{"formula": "amorphous In-Ga-Zn oxide (In:Ga:Zn = 2:1:2)", "case": "O atom (bonded to 2 In and 1 Ga; 3.63 Å from the defect) at an O vacancy holding one H (charge -1; as H on metal; the missing O was bonded to 1 In, 1 Ga and 1 Zn; nearest metals Ga at 1.8 Å, Zn at 1.9 Å, Zn at 2.5 Å, In at 2.7 Å and Ga at 3.6 Å)", "xc": "r2SCAN", "remark": "such values missed their lab check; a learned potential made the glass; it may ionize in a larger cell; metals trap two of the electrons, and in HSE06 such forms are almost never as stable as charge +1", "C_Q(¹⁷O) [MHz]": 5.73, "electric field gradient asymmetry parameter": 0.28}
{"formula": "amorphous Ga-Zn-O with Ga:Zn = 1:5", "case": "O atom (bonded to 1 Ga and 2 Zn at 1.83 to 1.96 Å), quenched sample no. 4, free of defects", "xc": "HSE06 on r2SCAN geometries", "remark": "such values missed their lab check; a learned potential made the glass", "C_Q(¹⁷O) [MHz]": 4.95}
{"formula": "amorphous phase of In-Ga-Zn-O with 1:3:2 cation stoichiometry", "case": "O atom (bonded to 2 Ga and 2 Zn; 3.65 Å from the defect) at an O vacancy (charge +2; the missing O was bonded to 2 Ga and 1 Zn; nearest metals Ga at 1.9 Å, Zn at 2.6 Å, Ga at 2.6 Å, Ga at 3.3 Å and Zn at 3.4 Å)", "xc": "LAK on r2SCAN geometries", "remark": "such values missed their lab check; a learned potential made the glass", "C_Q(¹⁷O) [MHz]": 2.50}
{"formula": "amorphous Ga-Zn oxide (Ga:Zn = 1:2)", "case": "O atom (bonded to 1 Ga and 2 Zn; 2.72 Å from the defect) at an O vacancy (charge 0; the missing O was bonded to 3 Ga and 1 Zn; nearest metals Ga at 1.6 Å, Ga at 1.7 Å, Ga at 2.1 Å, Zn at 2.4 Å and Ga at 3.1 Å)", "xc": "LAK on r2SCAN geometries", "remark": "such values missed their lab check; a learned potential made the glass", "C_Q(¹⁷O) [MHz]": 3.96}